DFT results

According to PET-OMat-S (machine-learned potential), Cs₂PbHfSe₄ in #10 has an E_form of -1.11 eV per atom.
At the PET-OMat-S (machine-learned potential) level, Ni₃As₂Te₂ in #12 shows an E_form of -0.21 eV per atom.
According to rev-vdW-DF2, NbV₂Se₄Te₂ in #156 has an E_form of -0.57 eV per atom.
At the PBEsol level, La₂TiZnSb₂O₂ in #115 shows an E_form of -1.81 eV per atom.
According to SOGGA, Ti5MoCo4 in P4/mmm has an E_form of -0.34 eV per atom.
At the PET-MAD-S 1.6 (machine-learned potential) level, HfZrGa₂ in #14 shows an E_form of -0.66 eV per atom.
At the LDA level, Y₂Mn₃FeSi₄ in #115 (remark: doubtful: it includes the strain energy of another functional's geometry) shows an E_form of -0.68 eV per atom.
At the PBEsol level, RbGeBi in #186 shows an E_form of -0.16 eV per atom.
According to TM, YTiZrIr2 in I-4m2 has an E_form of -0.64 eV per atom.
According to PBEsol, PuOs2Sn2 in I4/mmm has an E_form of 0.21 eV per atom.
At the rev-vdW-DF2 level, RbTaI₆ in #12 shows an E_form of -1.02 eV per atom.
At the r²SCAN level, Cu₃SbTe₄ in #121 shows an E_form of -0.10 eV per atom.
At the HSE06 level, BaZnIn₆ in #123 shows an E_form of -0.27 eV per atom.
According to r²SCAN, BaZnGa₂Ge in #5 has an E_form of -0.42 eV per atom.
At the r²SCAN level, CdPb₂Sn₃Te₅Se in #8 shows an E_form of -0.38 eV per atom.
At the PET-OMat-S (machine-learned potential) level, Rb2GeCl4 in C2/m shows an E_form of -1.61 eV per atom.
According to LDA, CaMg3La2Ir4 in C222 has an E_form of -0.38 eV per atom.
At the r2SCAN+SOC level, Ba₄Sn₂Bi₅ in #10 (remark: doubtful: it includes the strain energy of another functional's geometry) shows an E_form of -0.80 eV per atom.
According to AM05, SrMoS₃ in #221 has an E_form of -0.93 eV per atom.
At the PBEsol level, Ta₄CoCu₃Al₄ in #38 shows an E_form of -0.25 eV per atom.
At the PBEsol level, YNiMn in #51 shows an E_form of -0.06 eV per atom.
According to r²SCAN, Ba2Al3GaSe8 in Pm has an E_form of -1.47 eV per atom.
At the SOGGA level, gallium antimonate (GaSbO₄) in #1 (remark: doubtful: it includes the strain energy of another functional's geometry) shows an E_form of -1.54 eV per atom.
According to LDA, Pb₂SeTe in #227 has an E_form of -0.47 eV per atom.